Simulation summary

| compound | symmetry | case | method | index of refraction at 589 nm (excitons included) | observed |
|---|---|---|---|---|---|
| orthorhombic Mg7HgO8 | Cmmm, no. 65 | - | HSE06+BSE | 2.032 | - |
| orthorhombic ZrGeO4 | Cmmm, no. 65 | (001)-plane biaxial strain: +1.5%, cell clamped out of plane | HSE06+BSE | 2.157 | - |
| LiGaSSe | I212121 | -3% biaxial strain in the (010) plane, other dimensions held | HSE06+BSE | 2.572 | - |
| cubic perovskite BaSnO3 | - | - | HSE06+BSE | 2.220 | refractive index = 1.94 (single crystal, at 1000 nm, melt-grown) |